First-principles data

Within r2SCAN+rVV10, a (001)-oriented Mn₆Co₅Ni surface (Immm) (film thickness 12.0 Å) is found to have a work function φ of 4.47 eV.
A neutral Zn antisite on the Ag site (Zn_{Ag}) in Ag₂Zn₃Al₂ (C2/m) (periodic cell with 28 atoms) was studied in r2SCAN, where its average displacement of first-nearest-neighbor atoms away from the defect site equals -0.025 angstrom and its largest displacement magnitude among host-lattice atoms equals 0.059 angstrom.